First-principles data

Si$_{36}$O$_{75}$H$_{6}$ model of amorphous SiO$_{2}$ with a 1:6 OH-to-Si ratio, one He atom | r2SCAN on r2SCAN+rVV10 geometries (remark: not checked against measurements; the glass is a bond-switching model) | barrier to permeation (highest point of the easiest path through the glass, relative to the free gas, median over 5 cells): 0.27 eV | barrier to diffusion (highest point of the easiest path through the glass, relative to the lowest site, median over 5 cells): 0.28 eV